Calculated properties

- Ta₃GaC₂ (P6₃/mmc): r2SCAN calculated band gap Eg 0.00 eV
- Ruddlesden-Popper SrNdCoO₄ (I4mm): r2SCAN average volume per atom 12.4 A^3/atom